| formula | symmetry | system | theory | remark | DOS within ~0.2 eV of E_F [states/eV per atom] |
|---|---|---|---|---|---|
| PdAl4Si | R-3m | (11-20) surface, 8.5 Å film | DFT-PBEsol | doubtful | 0.376 |